Computed values

[r2SCAN-D4/SMD//B3LYP-D4] O–O-preserving pathway for Sn–N cleavage by H2O2(aq) in a Sn(OH)3-NHSn(OH)3 cluster representing the oxidized surface of tin nitride, 3 further explicit waters, etchant at 1 mol/L, a path on which the metal first binds the new group (remark: this method missed its lab check; the change with temperature is unreliable; the metal has fewer neighbors than in many solids, so may react far more easily than its film; the metal may hold too few waters; ωB97M-V's barriers on metals are below measured ones; forms with a further bridge, which can be much lower, were left out): log10 of the Eyring rate per bond in s⁻¹ (80 °C, 1 mol/L of etchant) = 4.3